Computed values

## ScZrRuCo [P4mm], (110) surface, 6.7 Å film
DFT-HSE06 results
net magnetization: 0.28 μ_B/atom

## Te2 V3 [#139], isolated sheet, 2 layers
HSE06+D3(BJ) results
electronic DOS in a window of about ±0.2 eV centered on the Fermi energy: 0.537 states/eV per atom

## HgB24P10As10Sb5 [C2]
DFT-HSE06 results
remark: doubtful
maximum site-projected spin moment: 0.000 Bohr magnetons

## Cu1 In3 La3 Pd2 [#157], neutral missing In atom, 27-atom cell, from the pure elements
AM05 results
remark: doubtful: it includes the strain energy of another functional's geometry
formation energy E_f: 2.14 eV